## oxygen ad-atom on a free-standing InSe sheet one layer thick
HSE results
remark: the defect holds the carrier little better than the perfect sheet does; the same atoms are lower as another defect; such values missed their lab check
transition level above valence band (+2/+1): -0.46 eV
transition level below conduction band (+2/+1): 2.73 eV
transition level relative to the vacuum level (+2/+1): -6.89 eV
transition level above valence band (+1/0): -0.24 eV
transition level below conduction band (+1/0): 2.51 eV
transition level relative to the vacuum level (+1/0): -6.68 eV